First-principles data

transition-state theory on rev-vdW-DF2//r²SCAN+rVV10 (no better than guessing on published processes) run on bare Cu(111) vs. AlN(0001) with every outermost Al atom capped, NH2:NH3 = 3:1, initial uptake of HfCl4 after the inhibitor 3-hexyne (100 Pa; a layer with a one-molecule gap in each cell wherever it stays), precursor partial pressure 10 Pa (remark: this method missed its lab check on sticking probabilities; first steps on ideal surfaces, not a film's selectivity; the limits are for a further step that takes 1 s or no time; this approach missed its lab check on selectivity) finished: lower limit of log10 of the uptake rate on Cu(111) over that on AlN (150 °C) = -8.0, lower limit of log10 of the uptake rate on Cu(111) over that on AlN (350 °C) = -8.9, upper limit of log10 of the uptake rate on Cu(111) over that on AlN (150 °C) = 0.8, upper limit of log10 of the uptake rate on Cu(111) over that on AlN (350 °C) = 2.1